formula	symmetry	case	method	remark	result
diamond cubic Si	-	Zn–Cr complex (Zn_Si–Cr_i), charge 0, spin 2, about Cs symmetry	hybrid DFT (HSE06)	-	combined contribution of all chromium atoms to the net spin magnetisation 3.73 electrons; combined contribution of all silicon atoms to the net spin magnetisation 0.31 electrons; combined contribution of all zinc atoms to the net spin magnetisation -0.04 electrons
dissociation of adsorbed AlI2 into AlI* and I* on Al-terminated NiAl(100)	-	-	harmonic transition-state theory on RPBE//rev-vdW-DF2	-	300 °C reverse rate constant per site at unit coverages, log10(k/s⁻¹) 5.5
the reaction SiHCl* → SiCl* + H* on Rh(100)	-	-	RPBE//rev-vdW-DF2	the saddle is mainly another motion than the bond's breaking	E_a from the adsorbed reactant 0.04 eV
the reaction HI* → H* + I* on Mo(110) precovered with 1.8 CH2CHCHCH2 per nm²	-	1.12 nm² cell	RPBE//rev-vdW-DF2	the layer has a lower arrangement that the search missed; any barrier to entering the layer is left out; the saddle is mainly another motion than the bond's breaking	transition-state energy referenced to the vapour-phase reactant -0.08 eV
monoclinic ZrO2	P21/c	Al on Zr's site next to La on Zr's site, charge -1, spin 1/2, about C1 symmetry, nucleus: Zr with 7 O at 2.08 to 2.22 Å, 3.1 Å from the atom with the most spin	PBEsol on HSE06 geometries	this charge is never the stable one	C_Q(⁹¹Zr) -21.7 MHz; Voronoi atomic spin population ρ -0.004 electrons
amorphous InGaZnO4 of low density (5.24 g/cm³)	-	O atom (bonded to 2 Ga; 2.61 Å from the defect) at an O vacancy holding one H (charge -1; as H on metal; the missing O was bonded to 1 In, 1 Ga and 1 Zn; nearest metals Ga at 1.5 Å, Zn at 1.7 Å, In at 2.3 Å, Zn at 3.0 Å and Zn at 3.3 Å)	LAK on r2SCAN geometries	such values missed their lab check; a learned potential made the glass; it may ionize in a larger cell; metals trap two of the electrons, and in HSE06 such forms are almost never as stable as charge +1	¹⁷O C_Q 4.49 MHz
H_i defect in amorphous In-Y oxide, cation ratio In:Y = 5:1	-	-	DFT (r2SCAN)	a learned potential made the glass; not checked against measurements; some of its traps are shallow in r2SCAN, and may ionise in a larger cell	inter-site SD of the energy change on going from the hydride to a hydroxyl beside two trapped electrons at net charge -1 0.39 eV
hexagonal La2O3	P-3m1	substitutional Cr impurity at the La site (CrLa), charge -1, spin 2, about C1 symmetry, nucleus: O with 1 Cr at 2.05 Å and 3 La at 2.36 to 2.38 Å, 2.05 Å from the atom with the most spin	hybrid DFT (HSE06)	-	isotropic ¹⁷O HFCC 1.36 MHz; electron–nuclear dipolar coupling constant T for ¹⁷O (A∥ = A_iso + 2T) 0.93 MHz; C_Q(¹⁷O) -1.88 MHz; asymmetry parameter η 0.34; Voronoi atomic spin population ρ 0.032 electrons; integrated s spin density inside the atomic PAW sphere -0.001 electrons
amorphous indium gallium oxide with an atomic In:Ga ratio of 1:2	-	Ga atom (bonded to 5 O; 3.76 Å from the defect) at an O vacancy (charge +2; the missing O was bonded to 3 Ga; nearest metals Ga at 1.9 Å, Ga at 2.2 Å, Ga at 2.6 Å, In at 2.8 Å and Ga at 3.1 Å)	DFT (r2SCAN)	not checked against measurements; a learned potential made the glass; includes a lasting rearrangement of the glass; without the cell's charged background, about 0.2 eV higher per unit of positive charge; with the core hole its sign may differ	initial-state contribution to the Ga 1s binding energy shift from the average over Ga atoms in the defect-free film 0.02 eV; defect-induced initial-state shift in the Ga 1s binding energy of the same atom 0.22 eV
gaseous V(OiPr)2	-	name: diisopropoxovanadium	binary-encounter-Bethe (BEB) theory on G0W0 levels//ωB97X-D3(BJ)	not checked against measurements	rate coefficient for ionization by electron impact (Maxwell–Boltzmann distribution, k_BT_e = 2 eV) 8e-16 m³/s; rate coefficient for ionization by electron impact (Maxwell–Boltzmann distribution, k_BT_e = 3 eV) 5.6e-15 m³/s; rate coefficient for ionization by electron impact (Maxwell–Boltzmann distribution, k_BT_e = 5 eV) 3.5e-14 m³/s; rate coefficient for ionization by electron impact (Maxwell–Boltzmann distribution, k_BT_e = 10 eV) 1.8e-13 m³/s
3C-SiC	-	B–B complex (BC–BSi), 3C polytype, charge -1, spin 1/2, about C3v symmetry, nucleus: C with 1 B at 1.70 Å and 3 Si at 1.89 to 1.90 Å, 2.93 Å from the atom with the most spin, mean of 3 alike	PBEsol on HSE06 geometries	-	A_iso(¹³C) 9.06 MHz; dipolar part of the ¹³C hyperfine interaction, (A∥ − A_iso)/2 5.01 MHz; Voronoi atomic spin population ρ 0.048 electrons
interstitial hydrogen near the interface of a HfO2 layer on Ga-terminated GaAs(001)	-	0.1 Å into the GaAs from interface 2, the lower cation-terminated (001) face of GaAs against HfO2, bonded to 1 O at charge +1, bonded to 1 Ga + 1 Hf at charge -1	hybrid DFT (HSE06)	one site in one model; the H stays a proton, with its electrons on the stack's own atoms; this method missed its lab check	defect effective U parameter centered on charge state 0 -0.28 eV
ZrSiO4	I41/amd	La on Zr's site next to interstitial H, charge +1, spin 1/2, about C1 symmetry, nucleus: Zr with 8 O at 2.06 to 2.30 Å, 2.22 Å from the atom with the most spin	PBEsol on HSE06 geometries	this charge is never the stable one; the isotropic part lacks core polarization	⁹¹Zr anisotropic hyperfine coupling constant b (A∥ = a + 2b) 0.34 MHz
free-standing HfO2 slab (parent phase: polar orthorhombic Pca21, orientation: (001), cation layers: 6)	-	polar axis c, 1×2 cell, with 1 × (F⁻ added on the positive face and O replaced by F on the negative face) per 52 Å² cell	HSE06 on r2SCAN+rVV10 geometries	not checked against measurements; the k-mesh can miss a band edge	electron affinity χ of the negatively poled surface, referenced to the bulk conduction band minimum 2.55 eV
HfH(NH) adsorbed on Hf/N-terminated HfN(100)	-	-	rev-vdW-DF2	-	shortest Hf–N bond length between adsorbate and surface 2.06 angstrom; minimum Hf-Hf bond length between adsorbate and surface 3.06 angstrom; shortest H–Hf bond length between adsorbate and surface 2.02 angstrom; shortest N–Hf bond length between adsorbate and surface 2.15 angstrom; Hf–H bond length in the adsorbate 2.10 angstrom; Hf–N bond length in the adsorbate 1.98 angstrom
thermal MoO2Cl2/SiH3CH3 ALD of MoSi2 on tetragonal MoSi2(110) with Mo/Si termination	-	doses: 10 Pa for 2 s then 100 Pa for 10 s, with 5 s purges	a mean-field microkinetic model on RPBE//rev-vdW-DF2 (worse than guessing on published processes)	this model missed its lab check; saturation is unsure, as dense layers rebuild the surface; near this end, the cycles swing, perhaps falsely, and their mean is taken	ALD window lower temperature limit, 50–400 °C scan 400 °C; upper edge of the ALD window within the scanned range of 50 to 400 °C 400 °C
clean (0001) surface of β-Si3N4	-	Si atom (in SiH2; bonded to 2 H, and to N and Si of the surface) of reacted Si2H6 (split into SiH2 (on N and Si), H (on Si) and SiH3 (on N and Si)), coverage 0.67 per nm²	HSE06 ΔSCF on r2SCAN+rVV10 geometries	not checked against measurements; the surface is metastable, as it has a lower form; other products may be lower	ΔE_B(Si 2p3/2) relative to Si coordinated by 3 H and one Si in Si2H6 gas -0.32 eV
the reaction Ir(cyclo[C(CH2)CHCHCHCH])(cod)* → Ir(cod)* + cyclo[C(CH2)CHCHCHCH]* on Ir(211)	-	cod: 1,5-cyclooctadiene	harmonic transition-state theory on rev-vdW-DF2	this method missed its lab check on barriers; an adsorbate's ring lies on the surface, and has nearly left its metal	log10(k_1/s⁻¹), forward step, T = 200 °C 9.6; log10(k_1/s⁻¹), forward step, T = 300 °C 10.2; log10(k_1/s⁻¹), forward step, T = 400 °C 10.7
Σ99 (771)[1-10] symmetric tilt grain boundary in fcc Cu	-	pulled along its normal at 0 K with the lateral lattice held, 66-site bicrystal 2.5 Å across at its narrowest with boundaries 12 Å apart	RPBE	not checked against measurements; a lower structure of the boundary exists; the boundary gave way in part first, so it may depend much on the loading steps; too small to tell from the scatter between runs	ideal tensile strength change with respect to the single crystal strained the same way in a minimal cell -3.5 %
Mo-terminated A15 Mo3Si(001) / 7 F atoms per nm² / Mo2Si-terminated A15 Mo3Si(001) junction	-	listed from the bottom up, close-packed rows parallel	LAK + Landauer transport	the same calculation in r2SCAN missed its lab check on sharp joins of pure metals; an idealized interface; may not be converged; a lower structure may exist	AR 2.00 fΩ m²; mean electron reflectivity 62.1 %; Landauer conductance per unit area 0.3103 ×10¹⁵ S/m²
vitreous GeS2	-	one CH4 molecule, at one cell's bottleneck, centred 2.3 Å from the nearest atom of the undisturbed glass, closest contact H to S 2.63 Å	r2SCAN on r2SCAN+rVV10 geometries	not checked against measurements; a learned potential made the glass; the top is approximate, as no saddle converged	bottleneck energy of the easiest permeation path through the glass, relative to the permeant in vacuum 0.78 eV; diffusion activation energy E_D (maximum along the most favourable pathway through the glass, measured from the most stable site) 0.90 eV
(10-10) surface of AlN with one NH2 group on each outermost aluminum atom and one hydrogen atom on each outermost nitrogen atom	-	reaction N-AlH2(NEtMe2)* + NH3 → N-AlH(NH2)(NEtMe2)* + H2 (co-reactant's ligand exchange; following N-H* + AlH3(NEtMe2) → N-AlH2(NEtMe2)* + H2; the grafted Al is bonded to one N and two NH2 of the surface), 0.93 nm² cell	transition-state theory on rev-vdW-DF2//r2SCAN+rVV10	r2SCAN+rVV10 missed its lab check on barriers; a ligand had already left the adsorbed group, unlike in the equation; the reference surface relaxed to a lower form; the starting fragment isn't quite the equation's	log10 of the number of barrier crossings per second per free site from the gas at 1 Torr and 100 °C -2.5; log10 of the number of barrier crossings per second per free site from the gas at 1 Torr and 200 °C -1.7; log10 of the number of barrier crossings per second per free site from the gas at 1 Torr and 300 °C -1.1; log10 of the number of barrier crossings per second per free site from the gas at 1 Torr and 400 °C -0.7; log10 of the rate constant (s⁻¹) for reaction from the adsorbed state at 100 °C 4.7; log10 of the rate constant (s⁻¹) for reaction from the adsorbed state at 200 °C 6.2
α-Al2O3	R-3c	Zn on Al's site next to Zn on Al's site, charge -1, spin 1/2, about C1 symmetry, nucleus: Zn with 6 O at 1.92 to 2.16 Å, part of the defect, 2.08 Å from the atom with the most spin	PBEsol on HSE06 geometries	HSE06, which gave the structure, may spread the hole too far; the isotropic part lacks core polarization	isotropic part of the zinc-67 hyperfine coupling -18.4 MHz; axial component (A∥ − A_iso)/2 of the ⁶⁷Zn hyperfine tensor 10.7 MHz
the aqueous cleavage of the Si-O bond of Si(NH2)3-OSiH3 (a cluster model of silicon oxynitride) by two HF	-	3 further explicit waters, etchant at 1 mol/L, its parts already together, associative path	ωB97M-V/SMD//B3LYP-D4	this method missed its lab check	Gibbs energy of the third reaction intermediate (adduct) minus the summed Gibbs energies of the individual reactants at 25 °C -112.5 kJ mol⁻¹; relative Gibbs energy of TS4 (Si-O bond breaking, 25 °C, separated reactants set to zero) -36.6 kJ mol⁻¹; ΔG of the product complex vs. separated reactants (25 °C) -88.9 kJ mol⁻¹